DFT results

At the MS-PBEl level, a Na atom occupying a Ca lattice site (NaCa) (9-fold site) in AsCa$_{2}$MgSb (Cmc2$_{1}$, orthorhombic) (substitution level 1/12) (remark: doubtful: it includes the strain energy of another functional's geometry) shows a substitution energy of 1.8 eV.

According to DFT-LDA, a Mg atom occupying a Na lattice site (MgNa) in AsF$_{6}$NaRb$_{2}$ (Fm-3m, cubic) (substitution level 1/4) (remark: doubtful: it includes the strain energy of another functional's geometry) has a substitution energy of 0.2 eV.

At the HSE level, a (1 0 0) slab of AgMgSr (P4/nmm, tetragonal) (4.5 Å thick) shows a calculated band gap of 0.0 eV.

According to vdW-DF, a (1 0 0) slab of AgCo$_{2}$Cu (I4/mmm, tetragonal) (3.6 Å thick) (remark: doubtful: it includes the strain energy of another functional's geometry) has a surface energy of 1.3 J/m².

According to GGA-PBEsol, a (11-20) slab of N$_{4}$NbW$_{2}$Zr (P-6m2, hexagonal) (4.4 Å thick) has a surface energy of 2.2 J/m².

At the DFT-LDA level, an As atom occupying a S lattice site (AsS) (next to 3 Ca and 3 Sb) in Ca$_{3}$S$_{4}$Sb$_{2}$Te$_{2}$ (R-3m, rhombohedral) (substitution level 1/16) (remark: doubtful: it includes the strain energy of another functional's geometry) shows a substitution energy of 2.0 eV.

At the rMS-RPBEl level, neutral Zn on the Ga site (Zn$_{Ga}$) in GaVZn$_{2}$ (P4/mmm, tetragonal) (32-atom cell, μ$_{i}$ = μ$_{i}$(pure element)) (remark: doubtful: it includes the strain energy of another functional's geometry) shows a defect formation energy of 0.2 eV.

According to HSE, a (1 1 0) slab of LiO$_{2}$RbZn (C2/m, monoclinic) (12.7 Å thick) has a mean distance to the nearest neighbour of 2.042 Å, a distance between the film's outermost nuclei of 12.73 Å and a shortest distance between two atoms of 1.739 Å.

According to r2SCAN+SOC, Pd$_{8}$PtTe$_{6}$ (Pm, monoclinic) (intermediate defect pair) (remark: doubtful: it includes the strain energy of another functional's geometry) has an interaction energy of the pair (negative for attraction) of -0.006 eV.

According to GGA-PBEsol, ordered In$_{0.75}$Ga$_{0.25}$As (Pm-3m, cubic) has a bulk modulus of 74 GPa.

At the GGA-PBEsol level, Se substituting for Cl in Rb4AuI2Cl (P2/m) (1 in 4) shows a substitution energy of 3.3 eV.

According to BEEF-vdW, a Zn atom occupying a Cu lattice site (ZnCu) (site 1 of 2) in Cu$_{2}$Ti (P6$_{3}$/mmc, hexagonal) (substitution level 1/24) (remark: doubtful: it includes the strain energy of another functional's geometry) has a substitution energy of -0.3 eV.

At the HSE level, As$_{3}$In$_{4}$N (P2$_{1}$, monoclinic) shows a calculated gap between filled and empty levels of 0.021 eV.

At the HSE level, a neutral Bi vacancy (3-fold site) in Au3Bi5Sb (P31m) (27-atom cell) shows a density of states within about 0.4 eV of the Fermi level of 0.397 states/eV per atom.

According to DFT-LDA, a neutral Ca vacancy (VCa) (next to 2 Ca and 6 Mg) in Ca$_{4}$Mg$_{3}$ (R-3, rhombohedral) (28-atom supercell, Ca-rich conditions) (remark: doubtful: it includes the strain energy of another functional's geometry) has a defect formation energy of 1.0 eV.

At the r²SCAN level, a neutral Ni vacancy in NiTl2OsO6 (Fm-3m) (40-atom cell) (remark: not the ground state; doubtful: the moment doesn't fit the electron count, so bands are partly filled on this k-mesh) shows a net spin moment of the cell of 5.801 μB and a largest spin moment on one atom of 1.708 μB.

According to HSE, a (1 0 1) slab of BiLu$_{2}$O$_{2}$ (I4/mmm, tetragonal) (10.9 Å thick) has a calculated band gap of 0.0 eV. As measured, bulk BiLu2O2 (ThCr2Si2 type, I4/mmm) has a band gap of 0 eV (a metal, no gap).

According to GGA-PBEsol, a (1 1 0) slab of Sc$_{4}$SeTe$_{4}$ (C2/m, monoclinic) (3.8 Å thick) (remark: doubtful: so small a gap may close between the k-points) has a calculated band gap of 0.0 eV.

According to r2SCAN+rVV10, the (100) surface of Mn3Co4Ga (I4/mmm) (7.9 Å film) has a work function of 4.6 eV.

At the GGA-PBEsol level, a (0 0 1) slab of InSTe (Cmcm, orthorhombic) (14.2 Å thick) shows a calculated band gap of 0.0 eV.

According to HSE, the (11-20) surface of YAlCO (P63mc) (5.1 Å film) has a mean distance to the nearest neighbour of 1.934 Å, a distance between the film's outermost nuclei of 3.453 Å and a shortest distance between two atoms of 1.728 Å.

According to GGA-PBEsol, a (0 1 0) slab of Au$_{4}$Cu$_{5}$Zn (C2/m, monoclinic) (3.9 Å thick) has a calculated band gap of 0.0 eV.

According to BEEF-vdW, the (11-20) surface of Ti2Mo3 (R-3m) (11.0 Å film) has a calculated band gap of 0.0 eV.

At the HSEsol level, a neutral Te vacancy (VTe) (site 2 of 2) in Mo$_{4}$SSe$_{5}$Te$_{2}$ (P3m1, trigonal) (cell size N$_{atoms}$ = 36) shows a calculated widest gap near the Fermi level of 0.231 eV and a calculated gap between filled and empty levels of 0.231 eV.

At the r²SCAN level, a neutral Co vacancy (VCo) (next to 2 Co and 10 Pt) in Co$_{3}$Pt$_{13}$ (Amm2, orthorhombic) (cell size N$_{atoms}$ = 32) shows a density of states within about 0.4 eV of the Fermi level of 1.060 states/eV per atom, a spin polarisation near the Fermi level of -25.42 %, a net spin moment of the cell of 19.84 μB and a largest spin moment on one atom of 2.395 μB.

At the r²SCAN level, MnPbSc (P4/nmm, tetragonal) shows an elastic constant C13 of 34.41 GPa, an elastic constant C33 of 145.0 GPa, an elastic constant C44 of 35.05 GPa, a largest spin moment on one atom of 4.151 μB, a Poisson's ratio (Hill average) of 0.246 and a longitudinal speed of sound in a polycrystal of 4.097 km/s.

According to SevenNet-l3i5 (machine-learned potential), Si$_{4}$TiV (C2/m, monoclinic) has an energy of formation of -0.5 eV per atom.

At the HSE06+D3(BJ) level, GaNi$_{3}$Te$_{2}$ (P6$_{3}$/mmc, hexagonal) (remark: doubtful: it includes the strain energy of another functional's geometry) shows an energy of formation of -0.4 eV per atom.

At the HSE level, a neutral Al vacancy (VAl) (site 3 of 4) in AlInPSb (Cm, monoclinic) (32-atom cell, μ$_{i}$ = μ$_{i}$(pure element)) (remark: doubtful: it includes the strain energy of another functional's geometry) shows a defect formation energy of 3.2 eV.

According to r2SCAN+D3(BJ), N$_{2}$NbOY (Pmc2$_{1}$, orthorhombic) has a calculated smallest direct gap of 2.558 eV.

According to PET-OMat-S (machine-learned potential), an Al atom occupying a Sn lattice site (AlSn) (next to 2 S and 4 Se) in S$_{4}$Se$_{4}$Sn$_{3}$Zr (Cm, monoclinic) (substitution level 1/6) has a substitution energy of -0.6 eV.

At the SevenNet-0 (machine-learned potential) level, neutral Zn on the Cd site (ZnCd) in CdMgO$_{4}$Zn$_{2}$ (I-4, tetragonal) (32-atom cell, μ$_{i}$ = μ$_{i}$(pure element)) shows a defect formation energy of -0.8 eV.